First-principles data

According to DFT-PBEsol, NaLi2InP2 in P-3m1 has a ΔHf of -0.38 eV per atom.
At the SevenNet-l3i5 (machine-learned potential) level, BaPtAs2 in Cmcm shows a ΔHf of -0.87 eV per atom.
At the DFT-r2SCAN level, RbZnSb in P-6m2 shows a ΔHf of -0.51 eV per atom.
According to DFT-PBEsol, Mo4IrPt3 in Amm2 has a ΔHf of -0.37 eV per atom.